First-principles data

Sc(C2H3O2)(OCN)F (P1) by hybrid DFT (HSE06) -> energy of formation -1.35 eV/atom
Mg2Ti3O8 (P-1), (0 1 1) facet by DFT (r2SCAN) -> surface energy 1.16 J/m2
Li3Mn4CoNi4Si4 (P-43m) by DFT (r2SCAN) -> bulk modulus 145 GPa
LaIn3S6 (P2_1/m) by perturbation theory (r2SCAN) -> electronic permittivity, as AMSET was given it 7.6
Cs5BiMo4O16 (C2/c) by DFT (r2SCAN) -> net moment 0.00 μB/atom
Cu7AuAl16 (Fm-3m) by DFT (r2SCAN) -> phonon-limited resistivity at 300 K along the best direction in r2SCAN 6.12 μΩ cm, ratio of the highest to the lowest resistivity by direction in r2SCAN 1.00, phonon-limited resistivity at 77 K by Ziman's formula in r2SCAN 0.60 μΩ cm, rise of the phonon-limited resistivity with temperature at 300 K in r2SCAN 0.400 % per K, Drude lifetime of the electrons at 300 K 15.9 fs, plasma energy in r2SCAN 7.09 eV
Cu7Zn2Al (Amm2) by phonons alone in r2SCAN, at 300 K -> mean free path of electrons at 300 K in r2SCAN, with any correction for spin-orbit coupling 20.6 nm, phonon-limited resistivity at 300 K 4.41 μΩ cm
Cu2Ga4Te7 (C2) by hybrid DFT (HSE06) -> calculated least direct gap 1.41 eV, density 5.67 g/cm³, energy above competing phases -2 meV/atom; vs measured: Cu2Ga4Te7 (sphalerite, F-43m): optical gap 1.04 eV (300 K, absorption), density 5.84 g/cm³ (experimental, not X-ray)
Ca2OBr2 (Pnma), (0 0 1) facet by DFT (r2SCAN) -> surface energy 0.22 J/m2
Be3TeSe2 (Cc), temperature: 300 by hybrid DFT (HSE06) -> lattice thermal conductivity in its best direction at 300 K by the Boltzmann equation in HSE06 45.24 W/(m K), mean lattice thermal conductivity with one isotope of each element at 300 K by the Boltzmann equation in HSE06 68.43 W/(m K), share of the heat-carrying phonons' scattering that is by four-phonon collisions at 300 K by the Boltzmann equation in HSE06 5.3 %, free path beyond which half of the heat is carried at 300 K by the Boltzmann equation in HSE06 221.4 nm, lattice thermal conductivity along a at 300 K by the Boltzmann equation in HSE06 44.16 W/(m K), lattice thermal conductivity along b at 300 K by the Boltzmann equation in HSE06 39.10 W/(m K)
BaTiWO6 (Pmc2_1) by r2SCAN+rVV10 -> energy of formation -3.02 eV/atom
Y2SnS5 (Imm2), (0 1 0) facet by DFT (r2SCAN) (remark: may be polar) -> surface energy 1.16 J/m2
tetragonal thallium indium telluride (I4/mcm), temperature: 300 by Boltzmann equation in PBEsol -> mean lattice thermal conductivity at 300 K by the Boltzmann equation in PBEsol 0.45 W/(m K), lattice thermal conductivity in its worst direction at 300 K by the Boltzmann equation in PBEsol 0.26 W/(m K), ratio of the best direction's lattice thermal conductivity to the worst's at 300 K by the Boltzmann equation in PBEsol 3.15, mean width of the phonons, as a share of their frequency, at 300 K by the Boltzmann equation in PBEsol 7.58 %, share of the lattice thermal conductivity that is tunnelling between modes at 300 K by the Boltzmann equation in PBEsol 13.67 %; vs measured: thermal conductivity 0.5 W/(m K) (TlSe type)
TiGe2O6 (P4_2/mnm) by DFT (r2SCAN) -> volume 9.7 Å³/atom
GeCOF6 (P1) by hybrid DFT (HSE06) -> calculated least direct gap 6.91 eV
Ti6NbN7 (R-3) by DFT (r2SCAN) -> volume 9.7 Å³/atom